{"formula": "BaSr2SnO", "sg": "P4/mmm", "xc": "LDA", "remark": "doubtful: it includes the strain energy of another functional's geometry", "formation enthalpy [eV/atom]": -1.7}
{"formula": "hexagonal AuIn", "sg": "P63/mmc", "xc": "r²SCAN", "crystal density [g/cm^3]": 11.59, "average nearest-neighbor distance [Å]": 2.828, "lattice parameter along the a axis [Å]": 4.284, "unit-cell edge length c [Å]": 5.621, "In–neighbour distance averaged over the 6 closest atoms [Å]": 2.845}
{"formula": "KNaCu2Se2", "sg": "P-3m1", "xc": "PET-OMAD-S (machine-learned potential)", "volume per atom [Å3/atom]": 22}
{"formula": "AlAg", "sg": "P-6m2", "case": "1 + 1 superlattice", "xc": "HSE06", "theoretical bandgap [eV]": 0.0}
{"formula": "NiPdSi", "sg": "P4/nmm", "xc": "N12-SX", "theoretical bandgap [eV]": 0.0}
{"formula": "tetragonal HoTiGe", "sg": "P4/nmm", "xc": "PBEsol+U", "magnetic moment per atom [μ_B/atom]": 1.2}
{"formula": "tetragonal TaNbWAl", "sg": "P4/mmm", "case": "superlattice, 2/2 stacking", "xc": "PET-MAD-S 1.6 (machine-learned potential)", "incompressibility [GPa]": 168}
{"formula": "AgCu2I2Br2", "sg": "Cmm2", "case": "1 + 1 superlattice", "xc": "WC", "remark": "doubtful: the average over energy may be far from the value at the Fermi level itself, and can even change the other way", "density of electronic states g(E) within roughly 0.4 eV on either side of the Fermi level [states/eV per atom]": 0.790}
{"formula": "tetragonal SrPtSnSiGe", "sg": "P4mm", "case": "superlattice, 1/1 stacking", "xc": "LDA", "density of electronic states g(E) within roughly 0.4 eV on either side of the Fermi level [states/eV per atom]": 0.310}
{"formula": "MgLaNdCoCd", "sg": "Pmmm", "case": "1 + 1 superlattice", "xc": "PBEsol", "volume per atom [Å3/atom]": 26}
{"formula": "orthorhombic TaSi2", "sg": "Pnma", "xc": "PET-OMat-S (machine-learned potential)", "formation enthalpy [eV/atom]": -0.4, "lab value": "TaSi2 (P6222): formation enthalpy = -116 kJ/mol (298.15 K)"}
{"formula": "Nb2IrPtSi2", "sg": "P21/c", "case": "2 + 2 superlattice", "xc": "HSE06", "theoretical bandgap [eV]": 0.0}